DFT results

| Compound | Case | Theory | Remark | Binding energy to a neighboring Pd vacancy (positive = attractive) [eV] |
|---|---|---|---|---|
| substitutional Ga on the Pd site in amorphous Pd80Si20 | mean of the per-site values | RPBE on r2SCAN geometries | not checked against measurements; a learned potential made the glass; only 1 site gave a value; sites were chosen for an easy hop of the host's atom | 0.04 |